DFT results

When the (0 1 0) face of Al6ZnPt4Ca3 (Immm) is calculated with r2SCAN meta-GGA, the r2SCAN molecular adsorption energy of N2 is -1.49 eV.
We ran r2SCAN meta-GGA on the (10-11) face of AlRu4Ge3 (R3) and found that its r2SCAN molecular adsorption energy of N2 is -1.11 eV.
When the (0001) face of ordered EuIn1.5Al0.5 (P3m1) is calculated with r2SCAN meta-GGA, the r2SCAN molecular adsorption energy of N2 is -0.72 eV.
We ran r2SCAN meta-GGA on the (01-12) face of Sc3SbTe2 (R-3m) and found that its r2SCAN molecular adsorption energy of N2 is -1.08 eV.
When the (0 1 0) face of Pd3Sr2 (Cmce) is calculated with r2SCAN meta-GGA, the r2SCAN molecular adsorption energy of N2 is -0.33 eV.
When the (0001) face of Zn17Lu2 (R-3m) is calculated with r2SCAN meta-GGA, the r2SCAN molecular adsorption energy of N2 is -0.51 eV.
When the (1 0 1) face of L10 PdFe (P4/mmm) is calculated with r2SCAN meta-GGA, the r2SCAN molecular adsorption energy of N2 is -0.21 eV.
When the (0001) face of Zn17Th2 (R-3m) is calculated with r2SCAN meta-GGA, the r2SCAN molecular adsorption energy of N2 is -0.87 eV.
When the (1 1 0) face of B2 InY is calculated with r2SCAN meta-GGA, the r2SCAN molecular adsorption energy of N2 is -0.89 eV.
When the (0 0 1) face of AlSrAs (Pnma) is calculated with r2SCAN meta-GGA, the r2SCAN molecular adsorption energy of N2 is -0.34 eV.
We ran r2SCAN meta-GGA on the (1 1 0) face of W3Ta5 (P4/mmm) and found that its r2SCAN molecular adsorption energy of N2 is -2.92 eV.
When the (1 0 2) face of WGe2 (Pnma) is calculated with r2SCAN meta-GGA, the r2SCAN molecular adsorption energy of N2 is -0.48 eV.
We ran r2SCAN meta-GGA on the (1 1 0) face of Al3Fe5B2 (P4/mbm) and found that its r2SCAN molecular adsorption energy of N2 is -0.79 eV.
When the (1 0 2) face of Al2CoMn (P4/mmm) is calculated with r2SCAN meta-GGA, the r2SCAN molecular adsorption energy of N2 is -0.29 eV.
When the (10-10) surface of Zr2InN (P63/mmc) is calculated with r2SCAN meta-GGA, the r2SCAN molecular adsorption energy of N2 is -0.78 eV.
When the (0 1 0) face of Al2Mn3Th (Cmmm) is calculated with r2SCAN meta-GGA, the r2SCAN molecular adsorption energy of N2 is -2.54 eV.
We ran r2SCAN meta-GGA on the (001) surface of Y2Ni2Ga (Immm) and found that its r2SCAN molecular adsorption energy of N2 is -1.11 eV.
We ran r2SCAN meta-GGA on the (001) surface of Rb2Au3 (Immm) and found that its r2SCAN molecular adsorption energy of N2 is -0.09 eV.
We ran r2SCAN meta-GGA on the (0001) face of HfGdB4 (P6/mmm) and found that its r2SCAN molecular adsorption energy of N2 is -0.94 eV.
We ran r2SCAN meta-GGA on the (1 1 0) face of PdBaSi (P2_13) and found that its r2SCAN molecular adsorption energy of N2 is -0.36 eV.
When the (0 0 1) face of GaZn3Ca2 (Cm) is calculated with r2SCAN meta-GGA, the r2SCAN molecular adsorption energy of N2 is -0.25 eV.
When the (111) surface of Ni3In (Pm-3m) is calculated with r2SCAN meta-GGA, the r2SCAN molecular adsorption energy of N2 is -0.35 eV.
When the (0 0 1) face of PtSc4Ge3 (Pmm2) is calculated with r2SCAN meta-GGA, the r2SCAN molecular adsorption energy of N2 is -0.63 eV.
When the (0 0 1) face of ZnOs5Si4 (P4/mmm) is calculated with r2SCAN meta-GGA, the r2SCAN molecular adsorption energy of N2 is -1.23 eV.
We ran r2SCAN meta-GGA on the (1 1 2) face of Al2Zn2Pm (I4/mmm) and found that its r2SCAN molecular adsorption energy of N2 is -0.38 eV.
We ran r2SCAN meta-GGA on the (001) surface of Ba7Au4P (Cm) and found that its r2SCAN molecular adsorption energy of N2 is -0.62 eV.
We ran r2SCAN meta-GGA on the (0 0 1) face of Nb2LaGe2 (I4/mmm) and found that its r2SCAN molecular adsorption energy of N2 is -0.75 eV.
When the (10-10) surface of SrCu2Al3 (P6/mmm) is calculated with r2SCAN meta-GGA, the r2SCAN molecular adsorption energy of N2 is -0.27 eV.
We ran r2SCAN meta-GGA on the (1 0 2) face of ScThGe4 (Amm2) and found that its r2SCAN molecular adsorption energy of N2 is -0.67 eV.
We ran r2SCAN meta-GGA on the (0001) face of IrRu5 (P-62m) and found that its r2SCAN molecular adsorption energy of N2 is -0.75 eV.
We ran r2SCAN meta-GGA on the (001) surface of CaFeP (P4/nmm) and found that its r2SCAN molecular adsorption energy of N2 is -0.28 eV.
When the (1 0 0) face of Al8Cu4Hf (I4/mmm) is calculated with r2SCAN meta-GGA, the r2SCAN molecular adsorption energy of N2 is -0.56 eV.